Crystal	Symmetry	Functional	Result
WOSe3	C2/c	r²SCAN+rVV10	magnetic moment 0.00 Bohr magnetons per atom
YRhTe	F4̄3m	r²SCAN+rVV10	theoretical E_g 0.67 eV
La₃WO₆Cl₃	P6₃/m	r2SCAN meta-GGA	density 6.34 g/cm³; energy relative to competing phases -38 meV per atom; cohesive energy 6.35 eV per atom
Sc2PCl2	R-3m	vdW-DF3-opt2	theoretical E_g 0.00 eV
Ca₂MgO₂Br₂	P3m1	r²SCAN+rVV10	magnetic moment 0.00 Bohr magnetons per atom
H/H-terminated Si₂Ge₄ slab strained by −1.7% and carrying 15×10¹² excess electrons per cm²	-	LDA (rigid bands)	Stark-induced change in the band gap -184 meV
LiScO2	I41/amd	DD-r²SCANH	difference between the lowest direct and fundamental band gaps (E_dir − E_g) in DD-r2SCANH 0.02 eV
RbBa₂PdH₅	I4/mcm	r2SCAN meta-GGA	magnetic moment 0.00 Bohr magnetons per atom